Computed values

According to LDA+SOC, TaZrCN in P3m1 (+2.4% uniaxial deformation along [1-100], cell otherwise fixed) has a density of states N(E) averaged over approximately EF ± 0.2 eV of 0.711 states/eV per atom and a Fermi-surface average of vF of 2.940 10⁵ m/s.
At the LDA level, Pb2CGe in P3m1 shows a density of states N(E) averaged over approximately EF ± 0.2 eV of 0.321 states/eV per atom.
At the PW91 level, WTaTe4 in P-6m2 shows a density of states N(E) averaged over approximately EF ± 0.2 eV of 0.533 states/eV per atom.
According to LDA, Pd5Ge2Si3 in C2/m has a density of states N(E) averaged over approximately EF ± 0.2 eV of 0.339 states/eV per atom.
At the optB88-vdW level, Co3Pd in C2/m (under biaxial strain of -1.5% in the (001) plane) shows a density of states N(E) averaged over approximately EF ± 0.2 eV of 1.004 states/eV per atom, a spin polarization near the Fermi level of -73.21 % and a maximum local spin moment of 1.685 μB.
At the rSCAN level, KNaPbN2 in P-4m2 (uniaxial [110] strain of +1.5%) (remark: doubtful) shows a density of states N(E) averaged over approximately EF ± 0.2 eV of 0.092 states/eV per atom.
At the LDA level, Mn2Ge2Se3Te in Pm shows a density of states N(E) averaged over approximately EF ± 0.2 eV of 0.346 states/eV per atom, a spin polarization near the Fermi level of -10.59 % and a maximum local spin moment of 4.106 μB.
According to WC, Sr2SbTaO6 in P4/mmm (at p = 8 GPa) (remark: doubtful) has a density of states N(E) averaged over approximately EF ± 0.2 eV of 0.182 states/eV per atom.